DFT results

Ba₂SbAsO₆ [Cm] was studied in rSCAN (remark: doubtful: it includes the strain energy of another functional's geometry), where its E_form equals -2.18 eV atom⁻¹.
Within OFR2, Ge₃Sb₂Se₂Te₄ [R3m] (remark: doubtful: it includes the strain energy of another functional's geometry) is found to have an E_form of -0.09 eV atom⁻¹.
Within RPA@r²SCAN, HgSnSeTe [Amm2] is found to have an E_form of -0.12 eV atom⁻¹.
Ir₅CuAl₄ [P4/mmm] was studied in SCAN (remark: doubtful: it includes the strain energy of another functional's geometry), where its E_form equals -0.93 eV atom⁻¹.
Within r2SCAN, Ca₂Nb₂Ni₁₁Pd [I4/mmm] is found to have an E_form of -0.06 eV atom⁻¹.
TiSe2 [P42/mnm] was studied in MS2 (remark: doubtful: it includes the strain energy of another functional's geometry), where its E_form equals -1.04 eV atom⁻¹.
Within RPA@r²SCAN, Pd₃Ge [Fm3̄m] is found to have an E_form of -0.34 eV atom⁻¹.
Within rVV10, Sc₄AsTe₄ [C2/m] (remark: doubtful: it includes the strain energy of another functional's geometry) is found to have an E_form of -1.21 eV atom⁻¹.
ReFeGe [P6₃/mmc] was studied in PBEsol, where its E_form equals 0.19 eV atom⁻¹.
Within LDA, InGaAs₂ [P3m1] (remark: doubtful: it includes the strain energy of another functional's geometry) is found to have an E_form of -0.23 eV atom⁻¹.
Fe₇Ga [I4/mmm] was studied in PBEsol, where its E_form equals -0.05 eV atom⁻¹.
Within r2SCAN, Ta₄TiAl₃ [Fmmm] is found to have an E_form of -0.20 eV atom⁻¹.
When TiC (Fm-3m) is measured, the formation enthalpy is -44.1 kcal/mol (298 K, composition TiC0.996, corrected with newer TiO2 formation heat, combustion calorimetry). TiC [P63/mmc] was studied in BLYP, where its E_form equals -0.62 eV atom⁻¹.
Within MS-B86bl, ScCoZn [Imma] (remark: doubtful: it includes the strain energy of another functional's geometry) is found to have an E_form of -0.29 eV atom⁻¹.
Pd₅Cu₃ [P4/mmm] was studied in HSE06, where its E_form equals -0.16 eV atom⁻¹.
RhAuCd₂In₂ [P4/mmm] was studied in OFR2 (remark: doubtful: it includes the strain energy of another functional's geometry), where its E_form equals -0.20 eV atom⁻¹.